Crystal; System; Method; Remark; Result
SiH3I on tetragonal WSi2(112) with Si termination; -; rev-vdW-DF2; -; "Si–H bond length in the adsorbate 1.49 Å; Si–I bond length in the adsorbate 2.49 Å"
SiH3Br adsorbed on the Si-terminated TaSi2(10-12) surface; -; rev-vdW-DF2; -; "Si–H bond length in the adsorbate 1.49 Å; Si–Br bond length in the adsorbate 2.25 Å"
SiH3Cl* on Si-terminated C54-TiSi2(111) precovered by Cl* at 10.3 nm⁻²; A = 1.36 nm²; rev-vdW-DF2; "the surface itself rearranges; the layer rearranges into a lower form than its reference; the layer has a lower arrangement that the search missed; may include a further rebuilding of the surface"; "Si–H bond length in the adsorbate 1.49 Å; Si–Cl bond length in the adsorbate 2.07 Å"
SiH4 adsorbed on Si-terminated tetragonal MoSi2(112); -; rev-vdW-DF2; -; Si–H bond length in the adsorbate 1.49 Å